amorphous InGaZnO4 generated with a cooling rate of 270 K/ps, O atom (bonded to 2 Ga and 1 Zn; 2.50 Å from the defect) at an O vacancy (charge 0; the missing O was bonded to 2 In, 1 Ga and 1 Zn; nearest metals Zn at 1.8 Å, In at 1.9 Å, In at 2.7 Å, Ga at 3.3 Å and Ga at 3.5 Å); LAK on r²SCAN geometries (remark: such values missed their lab check; a learned potential made the glass; includes a lasting rearrangement of the glass); oxygen-17 quadrupolar coupling C_Q: 4.73 MHz
amorphous phase of In-Ga-Zn-O with 4:1:1 cation stoichiometry, O atom (bonded to 2 In and 2 Ga at 1.88 to 2.63 Å), defect-free, quenched sample 2; r²SCAN with semicore states (remark: such values missed their lab check; a learned potential made the glass); oxygen-17 quadrupolar coupling C_Q: 4.06 MHz
amorphous gallium-zinc oxide (5:1 Ga:Zn), O atom (bonded to 4 Ga; 2.78 Å from the defect) at an O vacancy holding one H (charge +1; as H on metal; the missing O was bonded to 2 Ga and 1 Zn; nearest metals Ga at 1.9 Å, Ga at 2.0 Å, Ga at 3.2 Å, Ga at 3.3 Å and Zn at 3.5 Å); HSE06 on r²SCAN geometries (remark: such values missed their lab check; a learned potential made the glass); oxygen-17 quadrupolar coupling C_Q: 3.47 MHz
amorphous phase of In-Ga-Zn-O with 2:1:2 cation stoichiometry, O atom (bonded to 2 In, 1 Ga and 1 Zn at 1.95 to 2.26 Å), defect-free, quenched sample 3; HSE06 on r²SCAN geometries (remark: such values missed their lab check; a learned potential made the glass); oxygen-17 quadrupolar coupling C_Q: 2.46 MHz